Calculated properties

| formula | space group | theory | result | lab value |
|---|---|---|---|---|
| orthorhombic Ac2Pt3Si5 | Ibam | r2SCAN | density 10.30 g/cm³; energy above competing phases -7 meV/atom; cohesive energy 5.72 eV/atom; states at Fermi level 0.29 per eV per atom | - |
| cubic Sm3PbC | Pm-3m | r2SCAN | volume 25.6 Å³/atom | - |
| tetragonal AgZnPS4 | I-4 | r2SCAN | density 3.54 g/cm³; energy above competing phases -9 meV/atom; cohesive energy 3.26 eV/atom | AgZnPS4 (orthorhombic, Pna21): density = 3.829 g/cm³ (calculated from X-ray cell) |
| rhombohedral RbAuF6 | R-3 | r2SCAN+rVV10 | bulk modulus 24 GPa | - |